1. MgCdZn₃S₅ in R3m, rhombohedral, +1% (0001) biaxial strain: PET-OMat-S (machine-learned potential) atomic volume 22.2 A^3/atom
2. InGaO₂ in R3̄m, rhombohedral: LDA atomic volume 12.5 A^3/atom
3. Mg₂Al₃GaO₈ in Cm, monoclinic: HSE06 atomic volume 8.7 A^3/atom
4. Sc₂InN₃ in Pmmm, orthorhombic: r²SCAN atomic volume 11.8 A^3/atom